Rb₂ZnTe₂ [#72], As atom occupying a Te lattice site (As_Te), 1 of 12 replaced; r2SCAN+rVV10 (remark: doubtful: it includes the strain energy of another functional's geometry); substitution energy: 1.92 eV
Ba₂Hg [#139], In atom occupying a Hg lattice site (In_Hg), 1 of 9 replaced; HSE06; substitution energy: 0.08 eV
NiAs-type ScTe [P63/mmc], In substituting for Sc, 1 in 18; PBEsol; substitution energy: 2.34 eV
Ni5AuAgIn5 [Cm], Cu substituting for Ni (site 1 of 3), 1 in 15; r2SCAN+rVV10; substitution energy: 0.22 eV
Ti₃Sn [#139], vanadium atom occupying a Ti lattice site (site 1 of 2), 1 of 27 replaced; PET-OMat-S (machine-learned potential); substitution energy: 0.52 eV
TaMo3S6Se2 [P-6m2], P substituting for S (site 3 of 3), 1 in 18; rVV10; substitution energy: 1.64 eV
W2SeTe3, Sb substituting for Te (site 1 of 3) in a sheet, 1 in 18; optPBE-vdW (remark: doubtful: it includes the strain energy of another functional's geometry); substitution energy: 1.27 eV
SrIrZn₂ [#194], Li atom occupying a Zn lattice site (Li_Zn), 1 of 16 replaced; PBEsol; substitution energy: 0.42 eV
Y₆CuSe₃S₂ [#12], N atom occupying a S lattice site (N_S), 1 of 8 replaced; PET-OMAD-S (machine-learned potential); substitution energy: 1.45 eV
KLaTi₂O₆ [#12], N atom occupying an O lattice site (N_O) (4-fold site), 1 of 18 replaced; PBEsol; substitution energy: 5.36 eV
Ti4MoRu3 [P4/mmm], Hf substituting for Ti (next to 8 Ru), 1 in 16; MS-PBEl (remark: doubtful: it includes the strain energy of another functional's geometry); substitution energy: 0.13 eV
BaLaCuO₄ [#107], Zn atom occupying a Cu lattice site (Zn_Cu), 1 of 5 replaced; AM05 (remark: doubtful: it includes the strain energy of another functional's geometry); substitution energy: -1.19 eV